Simulation summary

Crystal; System; Functional; Remark; Passivation reaction energy (negative if exothermic) exchanging atoms with trigonal Se and N2 molecules (Fermi level at mid-gap of Si0.75Ge0.25) [eV]
N dangling bond (backed by two Si) with Se in place of the N near the interface of nitrided SiO2 on Si0.75Ge0.25(110) strained to Si; d_int = 0.2 Å (in Si0.75Ge0.25, from interface #2); HISS; "one site in one model; the defect moves or rebonds away from this site; not checked against measurements"; 0.73